DFT results

An O atom (bonded to 2 Al at 1.74 to 1.82 Å and 1 Ga at 1.83 Å; 4.8 Å from the defect's centre; 0.2 Å into the amorphous Al2O3 from the interface) at an O vacancy (charge 0; 0.2 Å into the amorphous InGa3Zn2O8 from the interface) in a stack of amorphous Al2O3 on amorphous InGa3Zn2O8 was studied in DFT-HSE06 (remark: one small model of the interface), where its q_IAO(O) in the ground state equals -0.87 e.

Within RPBE//rev-vdW-DF2, Ir(C₂H₄)* decomposition to Ir* + C₂H₄* on Ir(111) in the presence of 5.8 preadsorbed N per nm² (1.03 nm² cell) (remark: this method puts whole depositions too far uphill) is found to have a ΔE_rxn (species adsorbed separately) of 1.04 eV.

A random atom in non-crystalline In–Ga–Zn oxide with [In]:[Ga]:[Zn] = 4:1:1 (defect-free) was studied in HSE06 ΔSCF on r2SCAN geometries (remark: not checked against measurements; a learned potential made the glass), where its site-averaged Ga 2p CLS (14 sites, site BE minus mean Ga BE in the defect-free film) equals 0.01 eV, its lowest Ga 2p core-level shift among 14 sites, relative to the mean Ga 2p binding energy of the defect-free film equals -0.37 eV, its Ga 2p core-level binding energy shift relative to the Ga average in the defect-free film (maximum over 14 sites) equals 0.35 eV, its intersite spread in the chemical shift of the Ga 2p photoelectron binding energy (1σ, 14 sites) equals 0.19 eV, its avg. ΔBE(Ga 2p) (8 sites bonded to 4 O, vs. mean Ga BE of the defect-free film) equals 0.03 eV and its avg. ΔBE(Ga 2p) (5 sites bonded to 5 O, vs. mean Ga BE of the defect-free film) equals -0.01 eV.

Within r2SCAN+rVV10, a B atom (in B2H5; bonded to 3 H and B, and to 2 Pd of the surface; one of 2 alike) of reacted B2H6 (split into B2H5 (on Pd) and H (on Pd)) on bare Pd(111) (coverage 0.95 per nm²) (remark: other products may be lower) is found to have a shortest B–H bond length of 1.21 angstrom, a maximum B–H bond length of 1.33 angstrom, a B-B bond distance of 1.87 angstrom, a shortest B–Pd_surf bond distance of 2.16 angstrom, a distance from B to the farthest surface Pd atom bonded to it of 2.22 angstrom and a height relative to the topmost heavy atom of the surface before adsorption of 1.7 angstrom.

the aqueous cleavage of the Si-Si bond of SiH3-SiH3 (a cluster model of silicon) by HF (2 further explicit waters, etchant at 1 mol/L, associative path) was studied in ωB97M-V/SMD//B3LYP-D4 (remark: this method missed its lab check), where its relative Gibbs energy of the pre-reactive complex (25 °C, separated reactants as zero) equals 29.1 kJ/mol, its relative Gibbs free energy of TS1 (Si-F bond forming and 2 H transfers, 25 °C, separated reactants set to zero) equals 114.3 kJ/mol, its G_rel of the intermediate (adduct, 25 °C, separated reactants as reference) equals 109.1 kJ/mol, its G_TS2 − ΣG(isolated reactants) at 25 °C (cleavage of the Si–Si bond and transfer of H) equals 114.6 kJ/mol and its relative free energy of the product complex (PC) at 25 °C, with the sum of the isolated reactants set to zero equals -67.8 kJ/mol.

the reaction MoBr4* + SiI3* → MoBr3* + SiBrI3* on Si-terminated hexagonal MoSi2(10-11) was studied in harmonic transition-state theory on optB88-vdW//rev-vdW-DF2 (remark: the same calculation in rev-vdW-DF2 missed its lab check on barriers; the surface itself rearranges; an adsorbate has partly split; close to its periodic image, so may depend on the cell's size; the path's real top is probably higher; only an estimate, as no saddle converged; further bonds break past the saddle), where its log10 k_fwd (s⁻¹ per site, unit coverages) at 200 °C equals 2.8, its log10 k_fwd (s⁻¹ per site, unit coverages) at 300 °C equals 4.5 and its log10 k_fwd (s⁻¹ per site, unit coverages) at 400 °C equals 5.7.

Within r2SCAN+rVV10, AlN (wurtzite), Ca content 25% and Ge content 25% of cation sites (stress-free, one quasi-random Al24Ca12Ge12N48 cell, uniform polarization reversal through the layered hexagonal structure) (remark: this method missed its lab check; real films switch at far lower fields) is found to have a theoretical intrinsic coercivity from the steepest slope of the polarization-reversal path, forward of 35.6 MV/cm and an Ec,int from the path's maximum slope, backward direction of 32.9 MV/cm.

Within transition-state theory on r2SCAN+rVV10, the reaction SiHCl3(g) → SiHCl2* + Cl* (dissociative adsorption; SiHCl2 goes to the Ge atom and Cl to the Sn atom) at the two atoms of one dimer (bare Ge and bare Sn) on otherwise H-covered Ge(001)-2×1 (2.56 nm² cell) (remark: this method missed its lab check on barriers) is found to have a decadic logarithm of the rate per available site in 1/s, from the gas phase over the barrier, at 1 Torr and 300 °C of -0.9, a decadic logarithm of the rate per available site in 1/s, from the gas phase over the barrier, at 1 Torr and 400 °C of -0.6, a decadic logarithm of the rate per available site in 1/s, from the gas phase over the barrier, at 1 Torr and 500 °C of -0.4, a log10 k_ads→TS (k in s⁻¹) at 300 °C of 6.6, a log10 k_ads→TS (k in s⁻¹) at 400 °C of 7.4 and a log10 k_ads→TS (k in s⁻¹) at 500 °C of 7.9.